Computed values

Task: estimate the revPBE result for ordered Mg0.625Zn0.375Se0.75Te0.25 in P1, No. 1 (P1 order with 50% unlike pairs) (remark: doubtful: it includes the strain energy of another functional's geometry).
Answer: energy relative to the P1 order with 58% unlike pairs 11.28 meV/atom